Computed values

| formula | space group | case | method | remark | substitutional energy [eV] |
|---|---|---|---|---|---|
| defect chalcopyrite Ga₂ZnSe₄ | - | cadmium-on-zinc substitution, sublattice concentration 1/5 | BEEF-vdW | doubtful: it includes the strain energy of another functional's geometry | 0.25 |
| TaIrNiZn | I-4m2 | Pt substituting for Ir, 1 in 8 | MS-PBEl | doubtful: it includes the strain energy of another functional's geometry | 0.07 |